Simulation summary

Compound, Symmetry, Method, Plasma frequency ωp [eV], Root mean square (RMS) electron velocity on the Fermi surface [×10⁵ m/s], ρλ [×10⁻¹⁶ Ω m²], "ωp,min [eV]", Largest principal plasma frequency [eV], Product of resistivity and electron mean free path along the most favourable axis [×10⁻¹⁶ Ω m²]
ScNiSi, Pnma, r2SCAN, 3.37, 3.83, 17.2, 2.38, 4.59, 9.37
CaBi, P4/mmm, r2SCAN+rVV10, 6.58, 12.5, 14.4, 2.39, 7.88, 10.1